DFT results

- K2OsO2Cl4(101) surface (space group I4/mmm), 21.7 Å thick film: HSE mean NN distance 2.289 Å, geometric slab thickness excluding atomic radii 19.79 Å, shortest interatomic contact 1.720 Å
- In3Al2N2P3(11-20) surface (space group R3m), 7.6 Å thick film: r²SCAN mean NN distance 2.179 Å, geometric slab thickness excluding atomic radii 6.922 Å, shortest interatomic contact 1.790 Å